SnGe in R-3m, (0001) surface, 7.1 Å film, hydrogen-capped by r²SCAN (remark: doubtful: it includes the strain energy of another functional's geometry) → surface energy referenced to the bulk and molecular H2 0.440 J/m2